LAK + Landauer transport run on hcp Ru(0001) / 15.9 O atoms per nm² / fcc Rh(111) junction, listed from the bottom up, strained by up to 0.3%, close-packed rows parallel (remark: the same calculation in r2SCAN missed its lab check on sharp joins of pure metals; an idealized interface) finished: area-normalized resistance = 0.964 fΩ m², mean electron reflection probability for incidence from the lower Ru = 60.9 %, average reflection probability R for electrons incident from the upper Rh side = 69.4 %, G/A (Landauer) = 0.6758 ×10¹⁵ S/m²
r2SCAN + Landauer transport run on the (11-23)[1-100] symmetric tilt grain boundary in hcp Re (remark: this method missed its lab check) finished: area-normalized resistance = 0.869 fΩ m², R̄ = 52.9 %, G/A (Landauer) = 0.6095 ×10¹⁵ S/m²
PBEsol + Landauer transport run on C11b MoSi2(110) / 2 atomic planes of rock-salt TiN(001) / C11b MoSi2(110) junction, listed from the bottom up, matched at 6:12:6 surface cells, strained by up to 2.5%, each crystal's close-packed rows turned from the last one's by 3° then 3° (remark: the same calculation in r2SCAN missed its lab check on sharp joins of pure metals; an idealized interface; sensitive to the cell, as the crystal has few channels) finished: area-normalized resistance = 7.67 fΩ m², R̄ = 47.6 %, G/A (Landauer) = 0.06198 ×10¹⁵ S/m²
LAK + Landauer transport run on hcp Ru(0001) / 3 atomic planes of Ta-terminated rock-salt TaN(111) / fcc Rh(111) junction, listed from the bottom up, matched at 4:3:4 surface cells, strained by up to 0.3%, each crystal's close-packed rows turned from the last one's by 30° then 30° (remark: the same calculation in r2SCAN missed its lab check on sharp joins of pure metals; an idealized interface) finished: area-normalized resistance = 1.02 fΩ m², mean electron reflection probability for incidence from the lower Ru = 61.4 %, average reflection probability R for electrons incident from the upper Rh side = 70.7 %, G/A (Landauer) = 0.6458 ×10¹⁵ S/m²
r2SCAN + Landauer transport run on Cu-Cu contact between fcc (111) faces with interfacial B at 3 at/nm², listed from the bottom up, close-packed rows parallel, the two leads aligned (remark: this method missed its lab check on sharp joins of pure metals; an idealized interface) finished: area-normalized resistance = 0.198 fΩ m², R̄ = 18.1 %, G/A (Landauer) = 0.9141 ×10¹⁵ S/m²
LAK + Landauer transport run on the Al-terminated θ-CuAl2(110) / 7 atomic planes of Ta-terminated rock-salt TaN(111) / Al-terminated θ-CuAl2(110) junction, listed from the bottom up, matched at 3:7:3 surface cells, strained by up to 2.1%, each crystal's close-packed rows turned from the last one's by 17° then 17° (remark: the same calculation in r2SCAN missed its lab check on sharp joins of pure metals; an idealized interface; may not be converged; a lower structure may exist) finished: area-normalized resistance = 3.51 fΩ m², R̄ = 75.6 %, G/A (Landauer) = 0.2152 ×10¹⁵ S/m²
PBEsol + Landauer transport run on the Σ3 (111)[1-10] symmetric tilt grain boundary in bcc Ta (remark: the same calculation in r2SCAN missed its lab check; a lower structure may exist; may depend on the cell's size) finished: area-normalized resistance = 0.929 fΩ m², R̄ = 62.1 %, G/A (Landauer) = 0.6682 ×10¹⁵ S/m²
PBEsol + SOC + Landauer transport run on Σ3 (111)[1-10] symmetric tilt grain boundary in bcc W (remark: the same calculation in r2SCAN missed its lab check) finished: area-normalized resistance = 1.44 fΩ m², R̄ = 53.3 %, G/A (Landauer) = 0.3698 ×10¹⁵ S/m²
PBEsol + Landauer transport run on Ni substituting for Si at the asymmetric 104° grain boundary (2 -3 5)/(-1 0 -1) in MnP-type NiSi, lowest arrangement found, 1.58 antisite atoms per nm² (remark: the same calculation in r2SCAN missed its lab check on pure metals' clean boundaries; may depend on the cell's size; may not be converged) finished: area-normalized resistance = 1.87 fΩ m², average reflection probability R for electrons incident from the (2 3̄ 5) grain = 51.2 %, average reflection probability R for electrons incident from the (1̄ 0 1̄) grain = 55.0 %, G/A (Landauer) = 0.2847 ×10¹⁵ S/m²
r2SCAN + Landauer transport run on Σ11 (113)[1-10] symmetric tilt grain boundary in rock-salt ZrN (remark: this method missed its lab check on pure metals' clean boundaries; may not be converged) finished: area-normalized resistance = 4.95 fΩ m², R̄ = 84.6 %, G/A (Landauer) = 0.1710 ×10¹⁵ S/m²
LAK + Landauer transport run on symmetric tilt grain boundary in hcp Ru with tilt axis [12̄10] and grain boundary plane (404̄3) (remark: the same calculation in r2SCAN missed its lab check) finished: area-normalized resistance = 0.682 fΩ m², R̄ = 51.6 %, G/A (Landauer) = 0.7577 ×10¹⁵ S/m²
r2SCAN + Landauer transport run on bcc Mo Σ3[11̄0](111̄)/(1̄1̄5) ATGB (remark: this method missed its lab check) finished: area-normalized resistance = 0.754 fΩ m², average reflection probability R for electrons incident from the (111̄) grain = 47.5 %, average reflection probability R for electrons incident from the (1̄1̄5) grain = 48.5 %, G/A (Landauer) = 0.6364 ×10¹⁵ S/m²
r2SCAN + Landauer transport run on hcp Ru(0001) / L12 Al3Li(111) junction, listed from the bottom up, matched at 4:1 surface cells, strained by up to 2.3%, close-packed rows parallel (remark: this method missed its lab check on sharp joins of pure metals; an idealized interface) finished: area-normalized resistance = 1.41 fΩ m², mean electron reflection probability for incidence from the lower Ru = 73.2 %, R̄ for electrons incident from the upper Al₃Li = 52.4 %, G/A (Landauer) = 0.4470 ×10¹⁵ S/m²
r2SCAN + Landauer transport run on Σ11 (554)/(-1-18)[1-10] asymmetric tilt grain boundary in fcc Al (remark: this method missed its lab check) finished: area-normalized resistance = 0.390 fΩ m², average reflection probability R for electrons incident from the (554) grain = 34.3 %, average reflection probability R for electrons incident from the (1̄1̄8) grain = 37.2 %, G/A (Landauer) = 0.9163 ×10¹⁵ S/m²
PBEsol + Landauer transport run on Σ3 (111)[1-10] symmetric tilt grain boundary in CsCl-type RuAl (remark: the same calculation in r2SCAN missed its lab check on pure metals' clean boundaries) finished: area-normalized resistance = 1.49 fΩ m², R̄ = 67.4 %, G/A (Landauer) = 0.4509 ×10¹⁵ S/m²
r2SCAN + Landauer transport run on Σ37 (750)[001] symmetric tilt grain boundary in fcc Rh (remark: this method missed its lab check; may not be converged) finished: area-normalized resistance = 0.238 fΩ m², R̄ = 35.8 %, G/A (Landauer) = 1.505 ×10¹⁵ S/m²
r2SCAN + Landauer transport run on asymmetric 26.5° grain boundary (7 -12 4)/(-13 -6 2) (Σ19) in CsCl-type NiAl (remark: this method missed its lab check on pure metals' clean boundaries; a form of nearly equal energy has another resistance) finished: area-normalized resistance = 0.457 fΩ m², average reflection probability R for electrons incident from the (7 1̄2 4) grain = 32.7 %, average reflection probability R for electrons incident from the (1̄3 6̄ 2) grain = 31.3 %, G/A (Landauer) = 0.7005 ×10¹⁵ S/m²
LAK + Landauer transport run on interlayer of fluorine (3.5 atoms/nm²) sandwiched between two (111) surfaces of L1_2-ordered Al₃Sc, listed from the bottom up, close-packed rows parallel, the two leads aligned (remark: the same calculation in r2SCAN missed its lab check on sharp joins of pure metals; an idealized interface) finished: area-normalized resistance = 1.90 fΩ m², R̄ = 50.7 %, G/A (Landauer) = 0.2662 ×10¹⁵ S/m²
LAK + Landauer transport run on asymmetric 22.6° grain boundary (13 -11 3)/(7 13 -9) (Σ13) in fluorite NiSi2 (remark: the same calculation in r2SCAN missed its lab check on pure metals' clean boundaries; a form of nearly equal energy has another resistance) finished: area-normalized resistance = 3.17 fΩ m², average reflection probability R for electrons incident from the (13 1̄1 3) grain = 62.5 %, average reflection probability R for electrons incident from the (7 13 9̄) grain = 63.3 %, G/A (Landauer) = 0.1981 ×10¹⁵ S/m²
r2SCAN + Landauer transport run on Σ27 (115)[1-10] symmetric tilt grain boundary in fcc Ir (remark: this method missed its lab check) finished: area-normalized resistance = 0.602 fΩ m², R̄ = 55.2 %, G/A (Landauer) = 0.9169 ×10¹⁵ S/m²
PBEsol + Landauer transport run on Al-terminated θ-CuAl2(110) / 1 atomic plane of rock-salt TiN(001) / Al-terminated θ-CuAl2(110) junction, listed from the bottom up, matched at 5:12:5 surface cells, strained by up to 2.8%, each crystal's close-packed rows turned from the last one's by 16° then 16° (remark: the same calculation in r2SCAN missed its lab check on sharp joins of pure metals; an idealized interface) finished: area-normalized resistance = 1.86 fΩ m², R̄ = 63.2 %, G/A (Landauer) = 0.3400 ×10¹⁵ S/m²
r2SCAN + Landauer transport run on (213̄4) twin-matrix interface in HCP zirconium (remark: this method missed its lab check; may depend on the cell's size) finished: area-normalized resistance = 2.56 fΩ m², R̄ = 57.5 %, G/A (Landauer) = 0.2252 ×10¹⁵ S/m²
PBEsol + Landauer transport run on bcc Mo(110) / Si-terminated fluorite CoSi2(111) junction, listed from the bottom up, matched at 15:8 surface cells, strained by up to 2.4%, each crystal's close-packed rows turned from the last one's by 5° (remark: the same calculation in r2SCAN missed its lab check on sharp joins of pure metals; an idealized interface; a layer is distorted or partly rebuilt) finished: area-normalized resistance = 1.74 fΩ m², mean electron reflection probability for incidence from the lower Mo = 70.7 %, R̄ for electrons incident from the upper CoSi₂ = 55.7 %, G/A (Landauer) = 0.3632 ×10¹⁵ S/m²
r2SCAN + Landauer transport run on fcc Cu(111) / Y-terminated C15 Al2Y(111) junction, listed from the bottom up, matched at 19:4 surface cells, strained by up to 0.4%, each crystal's close-packed rows turned from the last one's by 23° (remark: this method missed its lab check on sharp joins of pure metals; an idealized interface) finished: area-normalized resistance = 1.74 fΩ m², mean electron reflection probability for incidence from the lower Cu = 73.4 %, R̄ for electrons incident from the upper Al₂Y = 29.4 %, G/A (Landauer) = 0.2961 ×10¹⁵ S/m²
r2SCAN + Landauer transport run on the Σ3 (441)/(225)[1-10] asymmetric tilt grain boundary in fcc Au (remark: this method missed its lab check) finished: area-normalized resistance = 0.113 fΩ m², average reflection probability R for electrons incident from the (441) grain = 10.2 %, average reflection probability R for electrons incident from the (225) grain = 8.00 %, G/A (Landauer) = 0.8034 ×10¹⁵ S/m²
r2SCAN + Landauer transport run on the fcc Cu(111) / about 5 Å of melt-quenched TaN / fcc Cu(111) junction, mean of 3 small samples, listed from the bottom up, close-packed rows parallel, the two leads aligned (remark: this method missed its lab check on sharp joins of pure metals; a learned potential made the glass; the film has reacted with the leads) finished: area-normalized resistance = 1.96 fΩ m²
PBEsol + Landauer transport run on Σ37 (610)[001] symmetric tilt grain boundary in fcc Ag (remark: the same calculation in r2SCAN missed its lab check) finished: area-normalized resistance = 0.0885 fΩ m², R̄ = 7.09 %, G/A (Landauer) = 0.8013 ×10¹⁵ S/m²
r2SCAN + Landauer transport run on fcc-Cu(111)/bcc-W(110) (7 ML)/fcc-Cu(111) junction, listed from the bottom up, matched at 9:7:9 surface cells, strained by up to 1.7%, each crystal's close-packed rows turned from the last one's by 7° then 7°, the two leads twinned (remark: this method missed its lab check on sharp joins of pure metals; an idealized interface) finished: area-normalized resistance = 3.98 fΩ m², R̄ = 81.6 %, G/A (Landauer) = 0.2049 ×10¹⁵ S/m²
LAK + Landauer transport run on (404̄3) twin boundary of MoP with the WC structure (remark: the same calculation in r2SCAN missed its lab check on pure metals' clean boundaries) finished: area-normalized resistance = 2.16 fΩ m², R̄ = 58.3 %, G/A (Landauer) = 0.2698 ×10¹⁵ S/m²
LAK + Landauer transport run on the Σ31 (651)[-111] symmetric tilt grain boundary in CsCl-type RhAl (remark: the same calculation in r2SCAN missed its lab check on pure metals' clean boundaries) finished: area-normalized resistance = 3.00 fΩ m², R̄ = 54.8 %, G/A (Landauer) = 0.1826 ×10¹⁵ S/m²
PBEsol + Landauer transport run on (11-22) twin boundary in WC-type WC (remark: the same calculation in r2SCAN missed its lab check on pure metals' clean boundaries) finished: area-normalized resistance = 4.70 fΩ m², R̄ = 58.7 %, G/A (Landauer) = 0.1248 ×10¹⁵ S/m²
PBEsol + Landauer transport run on the Mo-terminated A15 Mo3Al(001) / 8.2 O atoms per nm² / AlMo2-terminated A15 Mo3Al(001) junction, listed from the bottom up, close-packed rows parallel (remark: the same calculation in r2SCAN missed its lab check on sharp joins of pure metals; an idealized interface; a lower structure may exist) finished: area-normalized resistance = 2.88 fΩ m², R̄ = 61.5 %, G/A (Landauer) = 0.2136 ×10¹⁵ S/m²